ferroelectric orthorhombic O2Zr, (100) surface plane, 7.9 Å thick layer by DFT-PBEsol => average distance from each atom to its closest neighbor 2.021 Å, slab thickness between the outermost nuclei 7.169 Å, shortest interatomic contact 2.015 Å
LaCu2In (Fm-3m), (110) surface, 7.2 Å film by DFT-PBEsol => average distance from each atom to its closest neighbor 2.776 Å, slab thickness between the outermost nuclei 4.973 Å, shortest interatomic contact 2.712 Å
Bi2Na2S3Te (Cm), (010) surface plane, 6.3 Å thick layer by DFT-PBE => average distance from each atom to its closest neighbor 2.666 Å, slab thickness between the outermost nuclei 4.620 Å, shortest interatomic contact 2.450 Å
LaNiC2 (Amm2), (010) surface, 9.1 Å film by DFT-PBE => average distance from each atom to its closest neighbor 1.834 Å, slab thickness between the outermost nuclei 7.894 Å, shortest interatomic contact 1.331 Å
Li4O4W (I4/m), (101) surface plane, 8.7 Å thick layer by DFT-PBEsol => average distance from each atom to its closest neighbor 1.878 Å, slab thickness between the outermost nuclei 7.519 Å, shortest interatomic contact 1.860 Å
Al4GaP5 (I-4), (100) surface plane, 17.4 Å thick layer by DFT-PBE => average distance from each atom to its closest neighbor 2.349 Å, slab thickness between the outermost nuclei 16.57 Å, shortest interatomic contact 2.298 Å
HfSSe3Ta (Cm), 2D form, 1-layer-thick film by PBE+D3(BJ) => average distance from each atom to its closest neighbor 2.551 Å, thickness between the outermost atoms 3.291 Å, cell parameter a 3.548 Å, unit-cell parameter b 6.167 Å
orthorhombic SeSn (Pnma), 2D form, 3-layer-thick film by rev-vdW-DF2 => average distance from each atom to its closest neighbor 2.758 Å, thickness between the outermost atoms 14.58 Å, mean interlayer distance 5.822 Å
Fe2CoNi (P4/mmm), (110) surface, 4.1 Å film by DFT-PBE => average distance from each atom to its closest neighbor 2.379 Å, slab thickness between the outermost nuclei 2.181 Å, shortest interatomic contact 2.370 Å
MgO2Zn (Cm), (010) surface plane, 4.9 Å thick layer by DFT-r2SCAN => average distance from each atom to its closest neighbor 1.900 Å, slab thickness between the outermost nuclei 3.261 Å, shortest interatomic contact 1.859 Å
Ag2InSn, film with its surfaces parallel to the (010) planes, thickness ≈ 10 Å, indices referred to the ordered cell, Au substituted for the outermost In by DFT-PBEsol => average distance from each atom to its closest neighbor 2.775 Å, thickness between the outermost atoms 7.806 Å, nearest-neighbour separation between a substitutional atom and the host film 2.745 Å
TiTaAl4 (Amm2), (010) surface, 3.9 Å film by DFT (LDA) => average distance from each atom to its closest neighbor 2.704 Å, slab thickness between the outermost nuclei 2.093 Å, shortest interatomic contact 2.606 Å
δ-Al3Ni2, (10-10) surface plane, 7.0 Å thick layer by DFT-PBE => average distance from each atom to its closest neighbor 2.381 Å, slab thickness between the outermost nuclei 5.602 Å, shortest interatomic contact 2.326 Å
GeO2, (001) film, about 9 Å thick, with Te for the outermost O by DFT-PBE => average distance from each atom to its closest neighbor 2.132 Å, thickness between the outermost atoms 16.34 Å, nearest-neighbour separation between a substitutional atom and the host film 3.987 Å
Ag (Fm-3m), (111) surface, 9.6 Å film by DFT-PBE => average distance from each atom to its closest neighbor 2.915 Å, slab thickness between the outermost nuclei 7.132 Å, shortest interatomic contact 2.908 Å
InS2Tl-II (R-3m), (11-20) surface plane, 3.8 Å thick layer by DFT-PBEsol => average distance from each atom to its closest neighbor 2.619 Å, slab thickness between the outermost nuclei 2.133 Å, shortest interatomic contact 2.485 Å
C2Ge2Si3Sn (P3m1), (11-20) surface plane, 3.6 Å thick layer by DFT-PBE => average distance from each atom to its closest neighbor 1.976 Å, slab thickness between the outermost nuclei 2.913 Å, shortest interatomic contact 1.791 Å
GaRu3 (P63/mmc), (0001) surface plane, 8.6 Å thick layer by DFT-PBEsol => average distance from each atom to its closest neighbor 2.595 Å, slab thickness between the outermost nuclei 6.864 Å, shortest interatomic contact 2.565 Å
Hg2IP (R3m), 2D form, 1-layer-thick film by PBE+D3(BJ) => average distance from each atom to its closest neighbor 2.621 Å, thickness between the outermost atoms 4.220 Å, cell parameter a 4.382 Å
ZrN (P63/mmc), (10-10) surface, 5.5 Å film by DFT-PBEsol => average distance from each atom to its closest neighbor 2.188 Å, slab thickness between the outermost nuclei 4.045 Å, shortest interatomic contact 2.169 Å
BInP2 (P3m1), (11-20) surface plane, 3.7 Å thick layer by DFT-PBE => average distance from each atom to its closest neighbor 2.042 Å, slab thickness between the outermost nuclei 2.652 Å, shortest interatomic contact 1.879 Å
Cd3O4Zn (C2/m), (010) surface plane, 6.6 Å thick layer by DFT-PBE => average distance from each atom to its closest neighbor 2.105 Å, slab thickness between the outermost nuclei 5.240 Å, shortest interatomic contact 1.947 Å
TaP2 (C2/m), (100) surface, 3.9 Å film by DFT-PBEsol => average distance from each atom to its closest neighbor 2.310 Å, slab thickness between the outermost nuclei 2.047 Å, shortest interatomic contact 2.058 Å
CoAl4 (R-3m), (10-11) surface, 4.9 Å film by DFT-PBE => average distance from each atom to its closest neighbor 2.465 Å, slab thickness between the outermost nuclei 3.797 Å, shortest interatomic contact 2.360 Å
Ge2Sb2Te5 (Cm), (010) surface, 12.0 Å film by DFT-r2SCAN => average distance from each atom to its closest neighbor 2.780 Å, slab thickness between the outermost nuclei 9.702 Å, shortest interatomic contact 2.724 Å
ScAuGe (P4/nmm), (100) surface, 7.1 Å film by DFT-PBE => average distance from each atom to its closest neighbor 2.722 Å, slab thickness between the outermost nuclei 4.992 Å, shortest interatomic contact 2.656 Å
Al2Ga2Sr (Imm2), (010) surface plane, 4.5 Å thick layer by DFT-PBEsol => average distance from each atom to its closest neighbor 2.766 Å, slab thickness between the outermost nuclei 2.351 Å, shortest interatomic contact 2.590 Å
L12 Pt3Zn, (111) surface plane, 8.9 Å thick layer by DFT-PBEsol => average distance from each atom to its closest neighbor 2.701 Å, slab thickness between the outermost nuclei 6.810 Å, shortest interatomic contact 2.691 Å
CoMnNiPt (Pmm2), (110) surface plane, 6.4 Å thick layer by DFT-PBEsol => average distance from each atom to its closest neighbor 2.463 Å, slab thickness between the outermost nuclei 4.554 Å, shortest interatomic contact 2.411 Å
Sr4As2O, (100) film, about 7 Å thick (on the ordered crystal's own axes), with Ba for the outermost Sr by DFT-PBE => average distance from each atom to its closest neighbor 2.763 Å, thickness between the outermost atoms 5.919 Å, nearest-neighbour separation between a substitutional atom and the host film 2.491 Å
In2P3Tl (P3m1), (11-20) surface plane, 6.3 Å thick layer by DFT-PBEsol => average distance from each atom to its closest neighbor 2.537 Å, slab thickness between the outermost nuclei 4.750 Å, shortest interatomic contact 2.510 Å
zinc blende AsGa, (110) surface plane, 18.1 Å thick layer by DFT-PBEsol => average distance from each atom to its closest neighbor 2.454 Å, slab thickness between the outermost nuclei 16.59 Å, shortest interatomic contact 2.434 Å